Simulation summary

When monoclinic F7GaSn(100) surface in P21 is calculated with r²SCAN+rVV10, the semilocal IP is 11.81 eV and the semilocal electron affinity χ = E_vac − EC is 7.73 eV.
We ran r²SCAN+rVV10 on monoclinic Li2Ca(CO3)2·2H2O(100) surface in P21/c and found that its semilocal IP is 6.10 eV and its semilocal electron affinity χ = E_vac − EC is 0.33 eV.
We ran r²SCAN+rVV10 on monoclinic As3Cs3GeNa2(001) surface in C2/m and found that its semilocal IP is 1.81 eV and its semilocal electron affinity χ = E_vac − EC is 0.77 eV.
When trigonal HgO6Zn5(10-10) surface in P31m is calculated with r²SCAN+rVV10, the semilocal IP is 6.03 eV and the semilocal electron affinity χ = E_vac − EC is 5.71 eV.
We ran r²SCAN+rVV10 on the (110) surface of SrCdGeS4 in Ama2 (against: water) and found that its semilocal IP is 6.48 eV and its semilocal electron affinity χ = E_vac − EC is 3.84 eV.
When a (10-14)-oriented surface of calcite (CCaO3) is calculated with r²SCAN+rVV10, the semilocal IP is 6.58 eV and the semilocal electron affinity χ = E_vac − EC is 0.79 eV.
We ran r²SCAN+rVV10 on orthorhombic I2Na2SrTe(001) surface in Pmmn (against: InP) and found that its semilocal IP is 4.87 eV and its semilocal electron affinity χ = E_vac − EC is 1.95 eV.
When trigonal MgNiO3(0001) surface in P-31c is calculated with r²SCAN+rVV10, the semilocal IP is 8.13 eV and the semilocal electron affinity χ = E_vac − EC is 6.73 eV.
When the (0001) surface of CsK3SeS in R-3m is calculated with DFT-r2SCAN, the semilocal IP is 2.38 eV and the semilocal electron affinity χ = E_vac − EC is -0.03 eV.
We ran r²SCAN+rVV10 on the (001) surface of AlTi4Ge2AsO16 in Pmma and found that its semilocal IP is 7.92 eV and its semilocal electron affinity χ = E_vac − EC is 6.28 eV.
We ran r²SCAN+rVV10 on the (0001) surface of RbBiSe2 in P63/mmc and found that its semilocal IP is 1.90 eV and its semilocal electron affinity χ = E_vac − EC is 0.51 eV.
When perovskite CaHfO3(010) surface is calculated with DFT-r2SCAN (remark: from the mean of two faces 1.5 eV apart; about 1.2 eV more on a face of like energy), the semilocal IP is 5.66 eV and the semilocal electron affinity χ = E_vac − EC is 0.62 eV.
When orthorhombic I2K2SrTe(010) surface in Ibam (against: InP) is calculated with r²SCAN+rVV10 (remark: from the mean of two faces 0.4 eV apart), the semilocal IP is 4.60 eV and the semilocal electron affinity χ = E_vac − EC is 1.49 eV.
We ran DFT-r2SCAN on rhombohedral Ca3O6W(11-20) surface in R3 (against: GaN) (remark: about 0.4 eV less on a face of like energy) and found that its semilocal IP is 6.66 eV and its semilocal electron affinity χ = E_vac − EC is 2.74 eV.
When triclinic O24S2Se4Sn3(001) surface in P-1 is calculated with r²SCAN+rVV10, the semilocal IP is 9.60 eV and the semilocal electron affinity χ = E_vac − EC is 6.53 eV.
When the (001) surface of MnNbO5 in P4/n is calculated with r²SCAN+rVV10, the semilocal IP is 8.15 eV and the semilocal electron affinity χ = E_vac − EC is 6.98 eV.
When rhombohedral F6PbZn(01-12) surface in R-3 is calculated with r²SCAN+rVV10, the semilocal IP is 10.23 eV and the semilocal electron affinity χ = E_vac − EC is 7.70 eV.
When orthorhombic As2Cs2GaLi(010) surface in Ibam is calculated with r²SCAN+rVV10, the semilocal IP is 1.61 eV and the semilocal electron affinity χ = E_vac − EC is 0.23 eV.
We ran r²SCAN+rVV10 on the (1-10) surface of V2Mo2O11 in P1 and found that its semilocal IP is 8.16 eV and its semilocal electron affinity χ = E_vac − EC is 6.62 eV.
When triclinic Ca4F30MgSn5(-211) surface in P-1 (atoms: as cut, against: CdTe) is calculated with r²SCAN+rVV10, the semilocal IP is 10.82 eV, the semilocal electron affinity χ = E_vac − EC is 4.67 eV, the ΔEc relative to CdTe without a hybrid functional is -0.34 eV, the VBO for holes coming from CdTe (non-hybrid DFT) is 5.32 eV and the semilocal min(CBO, VBO) vs. CdTe is -0.34 eV.
We ran r²SCAN+rVV10 on the (001) surface of BaAlON in Cmce and found that its semilocal IP is 3.56 eV and its semilocal electron affinity χ = E_vac − EC is 1.14 eV.
When trigonal Na8O24S6Si(0001) surface in P-3 is calculated with r²SCAN+rVV10, the semilocal IP is 7.05 eV and the semilocal electron affinity χ = E_vac − EC is 0.97 eV.
When the (010) surface of WMoO6 in Pmn21 is calculated with r²SCAN+rVV10, the semilocal IP is 8.47 eV and the semilocal electron affinity χ = E_vac − EC is 6.85 eV.
We ran DFT-r2SCAN on orthorhombic perovskite HfO3Sr(001) surface in Pnma (against: GaN) (remark: from the mean of two faces 1.7 eV apart; about 1.9 eV more on a face of like energy) and found that its semilocal IP is 5.21 eV and its semilocal electron affinity χ = E_vac − EC is 0.43 eV.
We ran r²SCAN+rVV10 on triclinic Cr2HfO8(011) surface in P-1 (remark: about 0.4 eV more on a face of like energy; the crystal distorts in a learned potential) and found that its semilocal IP is 8.40 eV and its semilocal electron affinity χ = E_vac − EC is 6.16 eV.
When trigonal K2O8P2Zr(0001) surface in P-3 is calculated with r²SCAN+rVV10, the semilocal IP is 5.91 eV and the semilocal electron affinity χ = E_vac − EC is 0.51 eV.
When the (010) surface of CsKSe2 in Pmc21 is calculated with r²SCAN+rVV10, the semilocal IP is 2.50 eV and the semilocal electron affinity χ = E_vac − EC is 0.98 eV.
When monoclinic ordered Sr0.5Ca0.5O2(100) surface in C2 is calculated with DFT-r2SCAN, the semilocal IP is 5.07 eV and the semilocal electron affinity χ = E_vac − EC is 1.37 eV.
When orthorhombic HN2O2Ra2V(001) surface in Pnma is calculated with r²SCAN+rVV10, the semilocal IP is 3.70 eV and the semilocal electron affinity χ = E_vac − EC is 0.34 eV.
When orthorhombic LiNaTe(100) surface in Pnma (against: InP) is calculated with r²SCAN+rVV10 (remark: about 0.9 eV more on a face of like energy), the semilocal IP is 3.60 eV and the semilocal electron affinity χ = E_vac − EC is 0.54 eV.
We ran DFT-r2SCAN on the (11-2) surface of Sm2MgZrO6 in P21/c (against: GaAs) (remark: 4f levels left out) and found that its semilocal IP is 6.94 eV and its semilocal electron affinity χ = E_vac − EC is 1.94 eV.
When hexagonal GaLa3S6SeZn(10-10) surface in P63 (against: water) is calculated with r²SCAN+rVV10, the semilocal IP is 5.42 eV and the semilocal electron affinity χ = E_vac − EC is 3.04 eV.